With ωB97M-V/SMD//B3LYP-D4, we obtain for aqueous Al-As scission with H₃PO₄ as the etching species (Al(OH)₂(H₂O)-AsH₂ cluster for AlAs) (3 further explicit waters, etchant at 1 mol/L, a path on which the metal first binds the new group) (remark: this method missed its lab check; in ωB97M-V/SMD it lies below a neighboring minimum, so is no barrier from that side; includes the metal's uptake of water; the metal may hold too few waters) a Gibbs energy of the fourth transition state relative to the separated reactants (Al-As breaks, 25 °C) of -73.1 kJ/mol.
With DLPNO-CCSD(T)/CBS//B3LYP-D4 plus ωB97M-V/SMD solvation, we obtain for the aqueous oxidation of the In-P bond of In(OH)2(H2O)-PH2 (a cluster model of InP) by H2O2 (1 further explicit water, etchant at 1 mol/L, multistep oxidation) (remark: this method missed its lab check; includes the metal's uptake of water; the metal may hold too few waters) a Gibbs energy of the fourth transition state relative to the separated reactants (In-P breaks, 25 °C) of -281.1 kJ/mol and a Gibbs energy of the product complex relative to the separated reactants (25 °C) of -313.7 kJ/mol.
Calculations on Si–Si bond breaking in SiF₃–SiF₃ by the F⁻ ion in aqueous medium, a molecular cluster model of silicon (3 further explicit waters, etchant at 1 mol/L, associative path) with PBE0-D3(BJ)/SMD//B3LYP-D4 (remark: this method missed its lab check; in ωB97M-V/SMD it lies below a neighboring minimum, so is no barrier from that side) yield a Gibbs energy of the fourth transition state relative to the separated reactants (H transfer, 25 °C) of -44.9 kJ/mol and a Gibbs energy of the fifth transition state relative to the separated reactants (Si-O forms and 2 H transfers, 25 °C) of -42.4 kJ/mol.
Calculations on the aqueous cleavage of the Si-O bond of SiF3-OSi(OH)3 (a cluster model of SiO2) by OH⁻ (4 further explicit waters, etchant at 1 mol/L, associative path) with PBE0-D3(BJ)/SMD//B3LYP-D4 (remark: this method missed its lab check) yield a Gibbs energy of the fourth transition state relative to the separated reactants (Si-O breaks and 2 H transfers, 25 °C) of -18.1 kJ/mol and a Gibbs energy of the product complex relative to the separated reactants (25 °C) of -74.2 kJ/mol.